Crystal, Space group, Functional, Remark, Result
trigonal Ga5InN6, P3m1, revPBE0, -, computed band gap 2.56 eV
rhombohedral Al3B2P3N2, R3m, r2SCAN, -, volume 13.4 Å³ per atom
tetragonal Al3ZnNi4, P4/mmm, HISS, -, computed band gap 0.00 eV
ZnAu2Al, Cm, HSE06, doubtful: it includes the strain energy of another functional's geometry, formation energy -0.30 eV per atom